Computed values

Calculations on Co2Ga5Y in Immm, #71 with r²SCAN yield a nearest neighbours (Co–Ga) of 2.26 Å and a nearest neighbours (Y–Co) of 3.21 Å.

Calculations on BiMg14Zr in Amm2, #38 with r²SCAN yield a nearest neighbours (Mg–Mg) of 3.08 Å and a nearest neighbours (Zr–Bi) of 3.14 Å.

Calculations on ordered Hf0.375Zr0.5Ti0.125 in Pmm2, #25 with r²SCAN yield a nearest neighbours (Hf–Ti) of 2.86 Å, a nearest neighbours (Hf–Hf) of 2.91 Å, a nearest neighbours (Zr–Ti) of 2.91 Å and a nearest neighbours (Hf–Zr) of 2.99 Å.

Calculations on F7Mn2 in P-1, #2 with r2SCAN+U+rVV10 yield a nearest neighbours (Mn–F) of 1.71 Å.

With r²SCAN, we obtain for Mn3N2Zn in P63/mmc, #194 a nearest neighbours (Mn–N) of 2.03 Å and a nearest neighbours (Zn–Mn) of 2.72 Å.

With r²SCAN, we obtain for Ag4AuZn2 in Pbam, #55 a nearest neighbours (Zn–Zn) of 2.58 Å, a nearest neighbours (Ag–Zn) of 2.65 Å and a nearest neighbours (Au–Zn) of 2.65 Å.

Calculations on As2AuCuNa4 in C2/m, #12 with r²SCAN yield a nearest neighbours (Cu–As) of 2.34 Å, a nearest neighbours (Au–As) of 2.50 Å and a nearest neighbours (Na–As) of 3.00 Å.

With r2SCAN+rVV10, we obtain for Sr3Te8Y4 in C2/m, #12 a nearest neighbours (Y–Te) of 3.06 Å and a nearest neighbours (Sr–Te) of 3.16 Å.

Calculations on AgBrI2 in P21/c, #14 with r2SCAN+rVV10 yield a nearest neighbours (Ag–Br) of 2.71 Å and a nearest neighbours (I–I) of 2.83 Å.

With r2SCAN+U, we obtain for MgO20Ti11 in Cm, #8 a nearest neighbours (Ti–O) of 1.79 Å and a nearest neighbours (Mg–O) of 2.00 Å.

With r²SCAN, we obtain for S4SrY3 in Cmmm, #65 a nearest neighbours (Y–S) of 2.75 Å and a nearest neighbours (Sr–S) of 2.88 Å.

With r²SCAN, we obtain for CaClO2Tl in P21/m, #11 a nearest neighbours (Tl–O) of 2.04 Å, a nearest neighbours (Ca–O) of 2.30 Å and a nearest neighbours (Tl–Cl) of 2.78 Å.

Calculations on Ga2RuSc8 in C2/m, #12 with r²SCAN yield a nearest neighbours (Sc–Ru) of 2.58 Å and a nearest neighbours (Sc–Ga) of 2.80 Å.

With r2SCAN+U, we obtain for FeGa2O6V in C2/c, #15 a nearest neighbours (Ga–O) of 1.84 Å, a nearest neighbours (V–O) of 1.84 Å and a nearest neighbours (Fe–O) of 2.11 Å.

With r²SCAN, we obtain for Au6Ca in C2/c, #15 a nearest neighbours (Au–Au) of 2.76 Å and a nearest neighbours (Ca–Au) of 3.13 Å.

Calculations on CoInSn in Fddd with r²SCAN yield a nearest neighbours (Co–In) of 2.67 Å and a nearest neighbours (Co–Sn) of 2.69 Å.

Calculations on Ni2PtTi in Cmcm, #63 with r²SCAN yield a nearest neighbours (Ti–Ni) of 2.53 Å and a nearest neighbours (Ni–Pt) of 2.56 Å.

Calculations on SbSc3Se2 in C2/c, #15 with r²SCAN yield a nearest neighbours (Sc–Se) of 2.73 Å and a nearest neighbours (Sc–Sb) of 2.84 Å.

Calculations on GaMgRh4Sc2 in R-3m, #166 with r²SCAN yield a nearest neighbours (Sc–Rh) of 2.64 Å, a nearest neighbours (Rh–Ga) of 2.65 Å and a nearest neighbours (Mg–Rh) of 2.72 Å.

With r²SCAN, we obtain for Li2VO2(PO4) in Pna21 a nearest neighbours (P–O) of 1.51 Å, a nearest neighbours (V–O) of 1.63 Å and a nearest neighbours (Li–O) of 1.96 Å.

With r²SCAN, we obtain for Sr2AuAl7 in P4mm a nearest neighbours (Au–Al) of 2.57 Å, a nearest neighbours (Al–Al) of 2.64 Å and a nearest neighbours (Sr–Al) of 3.30 Å.

Calculations on Cl6LiNbRb in P-31c, #163 with r2SCAN+rVV10 yield a nearest neighbours (Nb–Cl) of 2.43 Å, a nearest neighbours (Li–Cl) of 2.52 Å and a nearest neighbours (Rb–Cl) of 3.24 Å.

With r²SCAN, we obtain for PdZn11Zr in C2/m, #12 a nearest neighbours (Zn–Zn) of 2.52 Å, a nearest neighbours (Pd–Zn) of 2.54 Å and a nearest neighbours (Zr–Zn) of 3.04 Å.

With r2SCAN+U, we obtain for Mn2O9Sr3U in P-3m1, #164 a nearest neighbours (Mn–O) of 1.97 Å, a nearest neighbours (U–O) of 2.06 Å and a nearest neighbours (Sr–O) of 2.63 Å.